First-principles data

| Formula | Space group | Method | Remark | Enthalpy of mixing ΔH_mix from the I4/mcm end members SrHfO3 and SrZrO3 [meV per atom] |
|---|---|---|---|---|
| ordered SrHf0.5Zr0.5O3 | I4/m | r2SCAN | doubtful: it includes the strain energy of another functional's geometry | 0.176 |
| ordered SrHf0.25Zr0.75O3 | P4/m | LDA | doubtful: it includes the strain energy of another functional's geometry | -0.042 |